DFT results

Formula	System	Functional	Remark	Vertical level for charge -1 → -2 above the VBM of orthorhombic HfO₂ [eV]	Energy gained by relaxing the defect in charge state -2 from the geometry of charge state -1 [eV]	Vertical level for charge -2 → -1 above the VBM of orthorhombic HfO₂ [eV]	Energy gained by relaxing the defect in charge state -1 from the geometry of charge state -2 [eV]	Mass-weighted atomic displacement on charge capture or emission, ΔQ (-1/-2) [amu^½ Å]
O vacancy near the o-HfO₂(100)/a-SiO₂ interface	4.5 Å into orthorhombic HfO₂ from interface 2, site bonded to 3 Hf	HSE	one site in one model; a metastable level; this method missed its lab check	6.13	0.80	4.45	0.88	3.6